- C19H16ClRh (space group No. 5): r²SCAN+rVV10 mean net atomic charge of Rh from Bader analysis 0.55 e, mean net atomic charge of C from Bader analysis -0.04 e, mean net atomic charge of H from Bader analysis 0.05 e, mean net atomic charge of Cl from Bader analysis -0.55 e
- Cu2Ti3Sb(PO4)6 (space group R3): r²SCAN+U spin splitting between the valence band edges 0.90 eV, absolute difference between majority- and minority-spin CBM energies 0.09 eV
- WFeB$_4$ (space group P$\bar{6}$m2): r²SCAN + SOC magnetocrystalline anisotropy coefficient 1.01 MJ/m³, magnetic anisotropy energy (MAE) 0.33 meV per magnetic atom
- Sr$_2$ZnZrSe$_5$ (space group Cmc2$_1$): r²SCAN+rVV10 Bader volume averaged over Sr sites 19.0 Å3, Bader volume averaged over Zn sites 14.1 Å3, Bader volume averaged over Zr sites 13.7 Å3, Bader volume averaged over Se sites 32.7 Å3
- NaBi (space group P4/mmm): r²SCAN+rVV10 D(E$_F$) with spin-orbit interaction 0.29 per eV per atom
- RaIrF$_6$ (space group R$\bar{3}$): r2SCAN mean atomic volume 15.1 A^3/atom
- CsLiMoBr$_6$ (space group C2): r²SCAN+U+rVV10 mean atomic volume 35.7 A^3/atom
- CaBi$_2$O$_4$ (space group C2/m): r²SCAN shifted to the HSE06 gap refractive index n at 589 nm for polarisation normal to (100) 2.13, refractive index n$_c$ at 589 nm 2.27, index of refraction along b at a wavelength of 589 nm 2.29
- Tl9GdSe6 (space group No. 87): r²SCAN+rVV10 6s orbital population per Tl atom (occupied states) 1.7, occupied Tl 6s band center relative to the valence band maximum -5.15 eV, 6p orbital population per Tl atom (occupied states) 1.1, 5d orbital population per Gd atom (occupied states) 1.8, 4f orbital population per Gd atom (occupied states) 7.1, occupied Gd 4f band center relative to the valence band maximum -5.34 eV
- Cu$_2$AgIn (space group Fm$\bar{3}$m): r2SCAN imaginary part of the interband dielectric function at 0.5 eV 8.6, imaginary part of the interband dielectric function at 0.75 eV 2.3, imaginary part of the interband dielectric function at 1 eV 0.97, imaginary part of the interband dielectric function at 1.25 eV 0.53, imaginary part of the interband dielectric function at 1.5 eV 0.33, imaginary part of the interband dielectric function at 2 eV 0.17
- C$_{12}$H$_8$O$_{14}$Sr$_2$ (space group P$\bar{1}$): r²SCAN+rVV10 mean net atomic charge of Sr from Bader analysis 1.71 e, mean net atomic charge of H from Bader analysis 0.50 e, mean net atomic charge of C from Bader analysis 0.86 e, mean net atomic charge of O from Bader analysis -1.27 e
- BiCuO(AsO$_4$) (space group P$\bar{1}$): r2SCAN bulk modulus B 47 GPa